First-principles data

At the r²SCAN+U level, O₁₂TaTi₅ (No. 12) shows a bulk over shear modulus of 2.00, a longitudinal sound speed of 8.57 km/s, a transverse sound speed of 4.70 km/s, a mean sound speed of 5.24 km/s, a Debye temperature of 707 K and a minimum lattice thermal conductivity of 2.1 W/(m K).

At the r2SCAN level, AuGaSc (No. 187) (remark: metallic, and in good metals electrons carry most of the heat) shows a bulk over shear modulus of 2.10, a longitudinal sound speed of 4.40 km/s, a transverse sound speed of 2.37 km/s, a mean sound speed of 2.65 km/s, a Debye temperature of 299 K and a minimum lattice thermal conductivity of 0.73 W/(m K).

At the r2SCAN level, Ba₂F₅O₂V (No. 2) shows a bulk over shear modulus of 2.65, a longitudinal sound speed of 3.90 km/s, a transverse sound speed of 1.95 km/s, a mean sound speed of 2.19 km/s, a Debye temperature of 259 K and a minimum lattice thermal conductivity of 0.68 W/(m K).

According to r2SCAN, In₂LaPt (No. 63) (remark: metallic, and in good metals electrons carry most of the heat) has a bulk over shear modulus of 2.77, a longitudinal sound speed of 3.58 km/s, a transverse sound speed of 1.77 km/s, a mean sound speed of 1.99 km/s, a Debye temperature of 206 K and a minimum lattice thermal conductivity of 0.48 W/(m K).

According to r2SCAN, Ta6NbRu (I4/mmm) (remark: metallic, and in good metals electrons carry most of the heat) has a bulk over shear modulus of 2.98, a longitudinal sound speed of 4.52 km/s, a transverse sound speed of 2.18 km/s, a mean sound speed of 2.45 km/s, a Debye temperature of 282 K and a minimum lattice thermal conductivity of 0.74 W/(m K).

At the r²SCAN+rVV10 level, BiGaSn₂ (No. 122) (remark: metallic, and in good metals electrons carry most of the heat) shows a bulk over shear modulus of 2.01, a longitudinal sound speed of 3.37 km/s, a transverse sound speed of 1.85 km/s, a mean sound speed of 2.06 km/s, a Debye temperature of 190 K and a minimum lattice thermal conductivity of 0.38 W/(m K).

According to r2SCAN, Ag₃As₂O₈ (No. 14) has a bulk over shear modulus of 2.99, a longitudinal sound speed of 4.35 km/s, a transverse sound speed of 2.09 km/s, a mean sound speed of 2.35 km/s, a Debye temperature of 293 K and a minimum lattice thermal conductivity of 0.83 W/(m K).

At the r2SCAN level, N₂OZr₂ (No. 1) shows a bulk over shear modulus of 2.15, a longitudinal sound speed of 7.72 km/s, a transverse sound speed of 4.14 km/s, a mean sound speed of 4.62 km/s, a Debye temperature of 585 K and a minimum lattice thermal conductivity of 1.6 W/(m K).